Relaxed structures from a DFT study of a Ga vacancy near the interface of Al2O3 on Ga-terminated GaAs(001)

They can include metastable forms and reference structures, such as a clean host or a free molecule. Learned potentials proposed many of the starting structures, and made any amorphous part.

A periodic cell (Al56As48Ga55H2O95, charge -3), relaxed in r2SCAN:
256
Lattice="11.3358 0 0 0 11.3358 0 -0.0466 0.1965 31.2178" pbc="T T T"
Ga 8.665 8.701 0.166
Ga 2.587 8.812 0.215
Ga 8.159 2.756 0.259
O 1.732 4.102 0.275
Ga 5.795 5.523 0.306
Ga 0.138 11.249 0.304
Ga 5.277 0.467 0.489
Ga 2.87 2.91 0.985
As 9.82 4.297 1.375
As 1.267 7.157 1.465
As 7.069 7.272 1.485
As 4.11 10.051 1.694
As 9.904 10.062 1.735
As 1.341 1.335 1.902
As 6.97 1.465 1.873
As 4.38 4.454 1.942
Ga 8.471 5.748 2.91
Ga 11.23 2.974 2.98
Ga 2.705 5.853 3.028
Ga 11.311 8.542 3.045
Ga 5.621 8.613 3
Ga 8.463 0.055 3.192
Ga 5.711 2.978 3.322
Ga 2.795 11.352 3.283
As 1.342 4.356 4.431
As 9.864 7.132 4.429
As 9.861 1.573 4.495
As 4.177 7.235 4.45
As 7.014 9.966 4.518
As 4.213 1.516 4.594
As 7.149 4.443 4.555
As 1.336 9.933 4.571
Ga 11.277 0.112 5.909
Ga 2.753 2.957 5.929
Ga 5.611 5.816 5.891
Ga 11.287 5.76 5.893
Ga 8.463 8.547 5.902
Ga 5.639 0.088 5.972
Ga 8.493 2.965 5.968
Ga 2.803 8.589 5.967
As 1.358 1.514 7.336
As 7.058 1.535 7.338
As 4.208 4.378 7.299
As 1.369 7.168 7.327
As 7.031 7.185 7.343
As 9.87 10.008 7.3
As 9.905 4.365 7.359
As 4.207 10.018 7.362
Ga 8.474 0.097 8.741
Ga 5.617 2.953 8.748
Ga 2.787 0.103 8.78
Ga 11.291 2.93 8.782
Ga 2.802 5.78 8.751
Ga 8.461 5.767 8.771
Ga 5.629 8.61 8.784
Ga 11.309 8.619 8.755
As 1.39 4.36 10.129
As 9.886 7.201 10.147
As 7.058 10.044 10.146
As 4.215 1.53 10.154
As 9.873 1.496 10.172
As 7.041 4.349 10.173
As 4.197 7.2 10.172
As 1.385 10.018 10.199
Ga 5.645 0.112 11.589
Ga 11.303 0.113 11.637
Ga 2.774 2.944 11.562
Ga 8.437 2.895 11.609
Ga 0.005 5.797 11.565
Ga 5.623 5.79 11.595
Ga 8.471 8.627 11.571
Ga 2.811 8.606 11.674
As 9.923 4.333 12.904
As 4.171 4.361 12.94
As 1.388 1.568 13.002
As 1.384 7.152 13.042
As 7.02 7.26 12.956
As 9.894 9.99 13.004
As 4.269 10.066 13.016
As 7.013 1.506 13.06
Ga 8.472 5.769 14.214
Ga 2.769 0.099 14.427
Ga -0.016 3.013 14.448
Ga 5.496 2.961 14.421
Ga 8.489 11.389 14.444
Ga 2.903 5.788 14.496
Ga 5.59 8.585 14.535
Ga 0.037 8.655 14.496
As 6.999 4.461 15.592
As 9.914 7.005 15.705
As 9.927 1.501 15.799
As 1.65 9.87 15.838
As 4.112 1.583 15.938
As 1.427 4.334 15.929
As 4.035 7.366 15.914
As 7.167 9.995 15.969
Ga 8.213 2.851 16.873
Ga 0.298 0.122 16.974
Ga 5.683 6.027 16.992
Ga 5.808 0.331 17.179
Ga 8.453 8.138 17.225
Ga 0.174 5.942 17.337
Ga 2.414 2.685 17.569
O 6.832 7.428 17.767
O 0.703 7.585 17.84
O 6.986 1.71 17.857
O 1.299 1.243 18.201
H 5.257 5.141 18.187
O 8.689 3.613 18.451
O 11.138 10.437 18.461
O 4.784 11.042 18.648
Al 11.19 8.7 18.803
O 11.279 4.92 18.873
O 9.426 8.084 18.879
O 2.917 3.81 18.951
O 4.48 7.981 19.03
Al 6.223 7.973 19.351
Al 7.546 2.375 19.501
O 2.201 10.028 19.508
Al 1.083 11.336 19.625
Al 9.983 3.857 19.701
Al 3.848 9.62 19.738
Al 5.249 0.605 20.068
O 6.387 3.635 20.093
Al 1.384 4.664 20.132
O 2.075 6.473 20.183
O 6.951 0.719 20.298
O 9.131 2.275 20.346
Al 4.267 3.864 20.258
Al 3.755 6.932 20.331
O 7.298 6.913 20.317
O 6.277 9.419 20.352
O 0.268 3.162 20.47
O 4.917 5.609 20.604
Al 8.893 7.649 20.596
O -0.001 8.484 20.615
O 4.383 2.046 20.693
O 8.969 4.954 20.816
Al 6.974 5.199 20.758
O 10.917 11.24 20.84
O 1.842 0.946 21.089
O 8.791 9.353 21.15
Al 7.422 10.518 21.223
O 4.321 10.88 21.201
O 2.786 4.242 21.308
Al 0.877 7.086 21.339
O 3.783 8.432 21.276
Al 9.787 1.123 21.399
O 0.25 5.441 21.547
Al 10.462 9.726 21.6
Al 3.425 1.021 21.801
Al 0.951 2.288 21.79
O 9.67 7.156 22.178
O 8.572 0.266 22.261
Al 9.934 5.334 22.327
Al 4.956 9.313 22.295
O 6.744 5.209 22.541
O 10.786 1.817 22.701
O 6.47 10.315 22.845
O 3.446 6.392 23.03
O 1.06 7.69 23.009
O 5.965 7.871 23.008
O 2.086 2.735 23.051
Al 2.892 4.521 23.056
Al 5.281 6.146 23.205
O 6.661 2.089 23.258
O 9.014 3.848 23.304
O 10.736 9.658 23.36
O 3.963 0.78 23.476
Al 7.227 3.789 23.47
O 4.575 4.25 23.578
O 3.68 9.379 23.685
Al 7.63 0.346 23.762
Al 10.634 7.595 23.774
Al 2.673 7.815 23.77
Al 9.821 2.464 24.028
O 10.644 5.803 24.008
Al 7.109 8.833 24.056
Al 5.294 1.636 24.243
O 1.458 0.676 24.404
Al 0.335 10.668 24.507
Al 3.018 10.871 24.525
O 1.928 4.487 24.642
O 8.2 10.182 24.587
Al 1.483 2.568 24.713
O 8.694 7.794 24.726
O 8.726 1.397 24.866
O 5.297 6.232 25.009
O 11.101 3.062 25.064
O 6.788 4.151 25.143
O 1.696 9.709 25.106
O 6.375 0.5 25.218
Al 4.967 4.427 25.331
Al 10.905 4.816 25.393
O 4.655 2.622 25.533
O 2.307 7.187 25.514
Al 9.432 9.353 25.5
O 10.965 8.122 25.579
O 6.074 8.93 25.606
O 10.543 10.756 25.846
O 3.95 11.372 25.996
Al 2.235 5.478 26.062
Al 1.286 8.441 26.24
O 9.39 5.116 26.338
Al 5.824 7.288 26.275
Al 5.621 10.5 26.35
Al 7.753 1.16 26.414
O 2.023 2.314 26.457
Al 8.941 7.075 26.491
Al 3.694 1.717 26.626
O 3.766 4.855 26.643
Al 7.578 4.553 26.67
O 0.604 5.251 26.803
O 7.311 6.469 26.807
O 7.919 2.781 27.069
O 8.845 8.901 27.12
O 4.606 7.204 27.562
Al 10.501 11.061 27.563
O 6.643 11.491 27.624
O 9.042 0.665 27.835
Al 0.848 2.274 27.822
O 6.07 4.499 27.831
O 2.068 8.979 27.782
O 4.834 9.809 27.858
O 0.67 0.528 28.039
O 10.675 3.143 28.042
O 9.908 6.899 28.014
Al 10.414 5.169 28.092
O 4.356 1.685 28.241
Al 4.535 5.506 28.24
Al 3.745 8.51 28.377
Al 9.008 2.662 28.453
O 10.99 9.678 28.525
Al 4.856 11.31 28.744
O 8.667 4.505 28.813
Al 9.634 8.529 28.758
Al 1.415 10.334 28.903
O 1.841 2.801 29.183
O 3.096 5.305 29.156
Al 7.694 11.453 29.21
Al 6.986 4.88 29.291
O 3.027 11.274 29.282
Al 3.144 1.696 29.548
O 0.128 5.357 29.584
O 5.73 6.075 29.72
O 8.411 9.838 29.727
Al 1.727 4.558 29.809
O 8.28 1.845 29.899
O 3.528 8.433 30.067
O 6.011 11.444 30.088
H 10.77 0.954 30.398
O 9.781 7.723 30.481
O 1.18 10.134 30.698
O 6.894 4.233 30.928
O 3.944 1.962 31.072
Ga 10.865 6.26 31.129

A periodic cell (Al56As48Ga55H2O95, charge -2, net moment 1 μB), relaxed in r2SCAN:
256
Lattice="11.3358 0 0 0 11.3358 0 -0.0466 0.1965 31.2178" pbc="T T T"
O 1.757 4.117 0.216
Ga 8.679 8.692 0.162
Ga 2.609 8.805 0.205
Ga 8.163 2.752 0.271
Ga 5.784 5.534 0.307
Ga 0.155 11.241 0.287
Ga 5.27 0.474 0.479
Ga 2.866 2.918 0.959
As 9.825 4.296 1.371
As 1.277 7.157 1.46
As 7.071 7.271 1.483
As 4.11 10.053 1.688
As 9.911 10.062 1.724
As 1.341 1.341 1.886
As 6.965 1.455 1.872
As 4.371 4.451 1.94
Ga 8.465 5.739 2.909
Ga 11.221 2.963 2.982
Ga 2.697 5.842 3.032
Ga 11.305 8.534 3.04
Ga 5.616 8.61 3
Ga 8.456 0.041 3.187
Ga 5.701 2.968 3.317
Ga 2.784 11.348 3.273
As 1.329 4.345 4.436
As 9.856 7.123 4.428
As 4.164 7.228 4.449
As 9.848 1.56 4.494
As 7.005 9.958 4.521
As 4.202 1.504 4.59
As 7.135 4.431 4.554
As 1.326 9.925 4.565
Ga 11.259 0.093 5.905
Ga 2.738 2.937 5.926
Ga 11.266 5.744 5.898
Ga 5.587 5.799 5.888
Ga 8.447 8.53 5.902
Ga 5.622 0.076 5.975
Ga 8.473 2.948 5.968
Ga 2.782 8.574 5.968
As 1.338 1.494 7.333
As 7.037 1.52 7.349
As 4.184 4.357 7.303
As 1.346 7.151 7.337
As 7.005 7.167 7.338
As 9.853 9.989 7.303
As 9.878 4.348 7.364
As 4.186 10.001 7.364
Ga 8.452 0.07 8.744
Ga 2.759 0.078 8.778
Ga 5.596 2.942 8.758
Ga 11.265 2.903 8.773
Ga 2.765 5.742 8.756
Ga 8.418 5.744 8.77
Ga 5.602 8.586 8.781
Ga 11.274 8.593 8.765
As 1.336 4.334 10.145
As 7.038 10.007 10.149
As 4.182 1.511 10.152
As 9.849 1.476 10.172
As 7.01 4.34 10.201
As 4.177 7.156 10.168
As 9.829 7.179 10.156
As 1.357 9.991 10.208
Ga 5.631 0.098 11.562
Ga 11.264 0.084 11.634
Ga 2.738 2.917 11.56
Ga 8.423 2.878 11.613
Ga 11.241 5.747 11.569
Ga 5.588 5.78 11.637
Ga 2.774 8.536 11.646
Ga 8.418 8.583 11.607
As 1.345 1.539 13.003
As 6.994 1.491 13.033
As 4.138 4.316 12.956
As 9.843 4.322 12.981
As 1.296 7.11 13.019
As 4.268 9.985 12.951
As 9.841 9.975 13.016
As 7.011 7.205 13.053
Ga 2.78 11.356 14.298
Ga 5.554 2.97 14.429
Ga 8.336 5.628 14.42
Ga 2.743 5.677 14.442
Ga 8.436 11.391 14.447
Ga 11.282 2.99 14.469
Ga 11.272 8.589 14.477
Ga 5.691 8.708 14.555
As 4.066 7.269 15.695
As 1.608 9.836 15.722
As 4.14 1.433 15.755
As 9.86 1.514 15.814
As 6.696 4.556 15.841
As 9.804 7.031 15.825
As 1.386 4.283 16.009
As 7.194 10.013 16.048
Ga 0.277 0.125 16.895
Ga 8.078 2.905 16.851
Ga 5.735 0.285 17.21
Ga 0.107 5.989 17.35
Ga 2.631 2.499 17.387
Ga 8.371 8.13 17.471
Ga 3.006 7.114 17.849
O 6.904 1.708 17.898
O 1.106 7.55 17.902
O 1.367 1.203 18.106
O 6.73 7.81 18.107
H 2.997 5.602 18.254
O 8.669 3.627 18.45
O 11.127 10.473 18.398
O 3.751 3.264 18.56
O 4.684 10.994 18.691
O 9.758 8.043 18.832
Al 0.277 8.822 18.881
O 11.227 5.106 18.99
O 4.109 7.959 19.145
O 1.974 9.874 19.429
Al 7.513 2.362 19.475
Al 1.036 11.389 19.528
Al 9.994 3.819 19.66
Al 6.082 7.687 19.722
Al 3.655 9.603 19.86
Al 5.21 0.518 20.106
Al 4.461 3.578 20.078
O 6.377 3.754 20.106
O 6.925 0.621 20.303
O 9.103 2.246 20.296
O 0.343 3.176 20.335
Al 1.244 4.834 20.268
O 7.634 6.864 20.34
O 1.858 6.602 20.399
Al 9.147 7.721 20.492
O 6.084 9.266 20.64
O 0.009 8.591 20.688
Al 7.291 5.198 20.808
O 5.243 6.307 20.815
O 10.906 11.315 20.786
O 4.504 1.983 20.859
O 9.105 4.795 20.918
Al 3.552 6.895 20.854
O 1.866 0.929 20.961
O 3.034 4.41 20.956
O 8.801 9.345 21.139
O 4.189 10.874 21.209
Al 7.385 10.449 21.263
Al 9.737 1.13 21.379
O 3.581 8.554 21.43
Al 0.578 7.091 21.546
Al 10.451 9.837 21.627
Al 0.917 2.227 21.664
O 0.377 5.252 21.814
Al 3.374 1.06 21.854
O 9.983 7.086 22.072
O 8.603 0.22 22.267
Al 4.993 9.34 22.277
Al 9.993 5.228 22.451
O 10.784 1.867 22.622
O 6.944 5.214 22.551
O 2.186 2.745 22.794
Al 2.99 4.506 22.829
O 3.444 6.413 22.764
O 6.475 10.385 22.902
Al 5.419 6.184 22.964
O 6.045 7.919 23.005
O 1.053 7.705 23.13
O 6.727 2.074 23.255
O 4.678 4.3 23.338
O 9.062 3.83 23.401
O 10.774 9.747 23.367
O 3.997 0.758 23.479
Al 7.27 3.768 23.498
Al 2.74 7.834 23.697
Al 7.676 0.357 23.779
O 3.764 9.37 23.764
Al 10.663 7.605 23.896
Al 9.898 2.436 24.044
O 10.622 5.817 24.094
Al 7.129 8.888 24.064
Al 5.345 1.597 24.221
O 1.505 0.736 24.284
O 2.16 4.444 24.495
Al 0.387 10.726 24.52
Al 3.087 10.87 24.543
Al 1.615 2.617 24.594
O 8.243 10.194 24.605
O 8.814 7.817 24.684
O 5.225 6.269 24.819
O 8.79 1.394 24.876
O 11.219 3.093 24.978
O 6.738 4.156 25.124
Al 4.923 4.471 25.147
O 6.427 0.528 25.238
O 1.744 9.804 25.156
O 4.595 2.664 25.376
O 2.379 7.196 25.435
Al 10.854 4.788 25.45
Al 9.496 9.39 25.519
O 11.043 8.188 25.618
O 6.104 8.943 25.592
O 10.579 10.813 25.849
Al 2.289 5.467 25.956
O 4.014 11.414 25.995
Al 5.767 7.272 26.145
Al 1.382 8.458 26.217
Al 7.799 1.159 26.434
O 2.059 2.336 26.383
O 9.364 5.087 26.382
Al 5.665 10.506 26.366
Al 8.902 7.094 26.494
Al 3.739 1.774 26.583
Al 7.529 4.545 26.649
O 3.834 4.876 26.563
O 0.675 5.235 26.712
O 7.268 6.463 26.659
O 7.934 2.793 27.062
O 8.851 8.9 27.101
O 4.629 7.209 27.504
Al 10.548 11.101 27.573
O 6.686 11.491 27.627
O 9.078 0.691 27.835
Al 0.883 2.306 27.756
O 2.117 8.977 27.776
O 6.112 4.504 27.852
O 4.864 9.818 27.854
O 0.72 0.557 28.015
O 10.689 3.156 27.993
O 9.869 6.895 28.005
Al 10.358 5.163 28.138
O 4.39 1.718 28.202
Al 4.574 5.515 28.196
Al 3.793 8.504 28.374
Al 9.027 2.658 28.456
O 11.014 9.696 28.506
Al 4.867 11.328 28.731
Al 9.653 8.547 28.755
O 8.697 4.489 28.879
Al 1.457 10.346 28.886
O 1.872 2.836 29.116
O 3.114 5.33 29.077
Al 7.705 11.456 29.228
Al 7.001 4.866 29.326
O 3.056 11.303 29.253
Al 3.166 1.729 29.507
O 0.143 5.379 29.554
O 5.748 6.081 29.715
O 8.432 9.839 29.717
Al 1.753 4.587 29.753
O 8.291 1.843 29.9
O 3.567 8.434 30.061
O 6.016 11.455 30.08
H 10.789 0.932 30.368
O 9.806 7.728 30.468
O 1.215 10.138 30.676
O 3.947 1.975 31.045
O 6.879 4.221 30.953
Ga 10.889 6.26 31.129

A periodic cell (Al56As48Ga55H2O95, charge -2, net moment 1 μB), relaxed in r2SCAN:
256
Lattice="11.3358 0 0 0 11.3358 0 -0.0466 0.1965 31.2178" pbc="T T T"
Ga 8.668 8.698 0.166
Ga 2.59 8.809 0.218
Ga 8.161 2.751 0.257
O 1.733 4.1 0.278
Ga 5.796 5.519 0.305
Ga 0.142 11.247 0.303
Ga 5.28 0.464 0.49
Ga 2.872 2.907 0.986
As 9.822 4.294 1.375
As 1.268 7.153 1.465
As 7.07 7.27 1.484
As 4.111 10.05 1.695
As 9.906 10.06 1.735
As 1.344 1.332 1.904
As 6.973 1.463 1.874
As 4.381 4.452 1.942
Ga 8.472 5.746 2.903
Ga 11.232 2.972 2.974
Ga 2.705 5.85 3.022
Ga 11.312 8.539 3.04
Ga 5.622 8.611 2.995
Ga 8.465 0.052 3.187
Ga 5.714 2.977 3.318
Ga 2.797 11.349 3.281
As 1.343 4.354 4.43
As 9.864 7.13 4.427
As 4.177 7.234 4.447
As 9.864 1.57 4.492
As 7.015 9.965 4.516
As 4.216 1.514 4.592
As 7.15 4.442 4.553
As 1.338 9.929 4.569
Ga 11.279 0.109 5.897
Ga 2.755 2.955 5.919
Ga 5.61 5.816 5.879
Ga 11.286 5.757 5.885
Ga 8.465 8.545 5.892
Ga 5.642 0.087 5.965
Ga 8.495 2.964 5.958
Ga 2.805 8.587 5.961
As 1.359 1.511 7.329
As 7.061 1.536 7.335
As 4.208 4.379 7.293
As 1.37 7.164 7.324
As 7.03 7.184 7.336
As 9.873 10.006 7.293
As 9.904 4.361 7.357
As 4.209 10.018 7.359
Ga 8.482 0.097 8.725
Ga 5.62 2.96 8.731
Ga 2.798 5.772 8.74
Ga 11.309 8.616 8.74
Ga 2.791 0.105 8.767
Ga 11.291 2.922 8.766
Ga 8.455 5.764 8.755
Ga 5.633 8.611 8.771
As 4.218 1.54 10.142
As 1.387 4.347 10.125
As 9.88 7.198 10.134
As 7.067 10.046 10.136
As 9.876 1.493 10.17
As 7.041 4.35 10.172
As 4.198 7.198 10.159
As 1.386 10.018 10.19
Ga 11.316 5.774 11.533
Ga 5.667 0.138 11.554
Ga 11.309 0.109 11.624
Ga 2.777 2.939 11.558
Ga 8.439 2.894 11.598
Ga 5.618 5.794 11.579
Ga 2.813 8.604 11.644
Ga 8.477 8.628 11.555
As 9.914 4.326 12.91
As 4.175 4.364 12.942
As 7.026 7.257 12.946
As 1.391 1.556 13.009
As 1.364 7.14 12.993
As 9.895 9.994 13.002
As 4.287 10.083 12.965
As 7.02 1.514 13.062
Ga 8.457 5.763 14.219
Ga 2.837 0.108 14.401
Ga -0.006 3.013 14.444
Ga 5.494 2.96 14.422
Ga 2.817 5.756 14.449
Ga 8.496 11.395 14.443
Ga -0.002 8.585 14.453
Ga 5.653 8.679 14.472
As 6.965 4.482 15.609
As 9.901 6.985 15.714
As 1.637 9.848 15.74
As 9.954 1.491 15.795
As 4.074 7.369 15.754
As 4.124 1.579 15.944
As 1.422 4.329 15.945
As 7.183 10.012 15.986
Ga 8.22 2.86 16.884
Ga 5.651 6.078 17.04
Ga 0.33 11.434 17.004
Ga 5.816 0.341 17.207
Ga 8.458 8.136 17.236
Ga 0.178 5.949 17.347
Ga 2.433 2.676 17.583
O 6.819 7.441 17.763
O 0.714 7.603 17.807
O 7.004 1.715 17.854
O 1.321 1.224 18.198
H 5.142 5.19 18.186
O 8.699 3.629 18.447
O 11.148 10.422 18.46
O 4.774 11.08 18.661
Al 11.201 8.688 18.812
O 2.936 3.803 18.949
O 11.28 4.936 18.877
O 9.435 8.067 18.876
O 4.475 7.98 19.019
Al 6.217 7.985 19.359
Al 7.545 2.375 19.512
O 2.209 10.016 19.497
Al 1.096 11.325 19.649
Al 9.985 3.864 19.706
Al 3.86 9.629 19.759
Al 5.237 0.621 20.1
O 6.387 3.645 20.075
Al 1.374 4.679 20.149
O 2.068 6.486 20.187
O 6.944 0.736 20.302
O 9.139 2.275 20.336
Al 4.264 3.867 20.273
Al 3.752 6.937 20.337
O 7.293 6.918 20.311
O 6.283 9.45 20.31
O 0.275 3.165 20.459
O 4.913 5.609 20.596
Al 8.892 7.642 20.602
O -0.001 8.482 20.618
O 4.382 2.064 20.731
O 8.967 4.961 20.813
Al 6.974 5.202 20.761
O 10.918 11.233 20.834
O 1.844 0.946 21.082
O 8.787 9.35 21.14
Al 7.42 10.522 21.218
O 4.308 10.891 21.217
O 2.776 4.253 21.31
O 3.807 8.44 21.272
Al 9.792 1.122 21.394
Al 0.872 7.087 21.356
O 0.244 5.44 21.548
Al 10.455 9.724 21.606
Al 3.411 1.045 21.84
Al 0.955 2.292 21.784
O 9.67 7.155 22.18
O 8.576 0.264 22.253
Al 9.927 5.332 22.337
Al 4.944 9.32 22.332
O 6.747 5.21 22.54
O 10.791 1.823 22.689
O 6.469 10.314 22.836
O 2.119 2.704 23.038
O 3.449 6.398 23.027
O 1.058 7.686 23.021
O 5.968 7.873 23.01
Al 2.905 4.524 23.059
Al 5.286 6.148 23.217
O 6.663 2.083 23.261
O 9.013 3.844 23.297
O 10.74 9.656 23.36
O 3.972 0.763 23.497
Al 7.225 3.785 23.473
O 4.585 4.257 23.577
O 3.673 9.368 23.7
Al 7.638 0.341 23.762
Al 10.627 7.592 23.787
Al 2.666 7.804 23.793
Al 9.824 2.461 24.024
O 10.643 5.798 24.009
Al 7.117 8.823 24.062
Al 5.305 1.621 24.257
O 1.46 0.664 24.401
Al 0.338 10.656 24.516
Al 3.018 10.863 24.546
O 1.94 4.472 24.631
O 8.209 10.172 24.576
Al 1.495 2.557 24.707
O 8.701 7.787 24.727
O 8.733 1.39 24.861
O 5.298 6.232 25.015
O 11.111 3.058 25.05
O 6.793 4.152 25.144
O 1.697 9.701 25.123
O 6.387 0.488 25.222
Al 4.974 4.424 25.337
Al 10.899 4.807 25.395
O 4.661 2.618 25.533
O 2.301 7.175 25.523
Al 9.432 9.35 25.509
O 10.965 8.119 25.586
O 6.082 8.926 25.609
O 10.541 10.753 25.85
O 3.958 11.368 26.009
Al 2.236 5.461 26.062
O 9.39 5.11 26.338
Al 5.828 7.285 26.284
Al 1.284 8.431 26.257
Al 7.762 1.153 26.418
Al 5.629 10.493 26.362
O 2.028 2.308 26.454
Al 8.943 7.068 26.497
Al 3.701 1.717 26.632
O 3.768 4.846 26.643
Al 7.581 4.547 26.675
O 0.606 5.238 26.798
O 7.314 6.464 26.811
O 7.924 2.775 27.067
O 8.842 8.893 27.124
O 4.607 7.198 27.565
Al 10.507 11.06 27.568
O 6.649 11.486 27.627
O 9.047 0.663 27.837
Al 0.853 2.27 27.821
O 6.071 4.493 27.83
O 2.073 8.97 27.793
O 4.841 9.801 27.867
O 0.677 0.524 28.04
O 10.678 3.138 28.039
O 9.915 6.894 28.015
Al 10.415 5.161 28.095
O 4.361 1.681 28.247
Al 4.535 5.5 28.242
Al 3.751 8.502 28.388
Al 9.012 2.656 28.453
O 10.994 9.672 28.523
O 8.668 4.499 28.81
Al 9.637 8.524 28.76
Al 4.856 11.304 28.751
Al 1.42 10.329 28.906
O 1.844 2.798 29.184
O 3.094 5.303 29.154
Al 7.696 11.448 29.214
Al 6.986 4.874 29.291
O 3.031 11.268 29.288
Al 3.146 1.691 29.551
O 0.129 5.35 29.586
O 5.729 6.068 29.721
O 8.416 9.834 29.73
Al 1.728 4.554 29.81
O 8.284 1.841 29.901
O 3.539 8.427 30.078
O 6.014 11.44 30.093
H 10.777 0.955 30.399
O 9.783 7.717 30.483
O 1.182 10.129 30.701
O 6.898 4.231 30.931
O 3.945 1.958 31.076
Ga 10.866 6.256 31.128
